[r2SCAN] Mo (space group Im-3m), Ti-F complex (substitutional Ti and off-center substitutional F on two Mo sites), 108-site supercell, pair separation 2.06 Å, lattice-site separation 3.15 Å, 4 common host neighbors, F coordinated by 4 Mo: relaxation volume difference ΔΩ_rel (pair minus sum of isolated defects) = 0.4 Å3, largest shift in position of any host atom = 0.08 angstrom, net Bader charge of titanium = 1.21 e, shortest titanium-molybdenum distance = 2.69 angstrom, distance of the titanium atom from its nominal lattice position = 0.09 angstrom, net Bader charge of fluorine = -0.81 e
[r2SCAN] Ru (space group P6_3/mmc), interstitial H paired with Cl sitting off-centre in the Ru vacancy, supercell: 96 sites, separation: 2.13 Å, shared host neighbors: none, Ru neighbors: 3 for Cl, 3 for H: relaxation volume difference ΔΩ_rel (pair minus sum of isolated defects) = 0.6 Å3, largest shift in position of any host atom = 0.11 angstrom, net Bader charge of chlorine = -0.46 e, shortest chlorine-ruthenium distance = 2.26 angstrom, distance of the chlorine atom from its nominal lattice position = 0.65 angstrom, net Bader charge of hydrogen = -0.20 e